Calculations on AgAlSb4O12 in P2/m (+6.75% shear strain between [100] and [010]) with PET-OMat-S (machine-learned potential) yield a total energy per atom referenced to zero strain of 6.118 meV per atom and a shear stress σs of 2.253 GPa. Calculations on ordered ZnSe0.2Te0.8 in Imm2 (+2.25% biaxial strain in the (001) plane) with PBEsol yield a total energy per atom referenced to zero strain of 5.065 meV per atom and a direction-averaged in-plane stress σip (positive for tension) of 1.442 GPa. Calculations on SrCa2F6 in P-3m1 (-2.4% biaxial strain in the (0001) plane) with r²SCAN yield an orientationally averaged electronic relative permittivity εr,∞ of 2.209. With mBJ, we obtain for GeSi2O6 in C222 (remark: doubtful) a hole effective mass (harmonic mean over directions) of 4.211 m_0.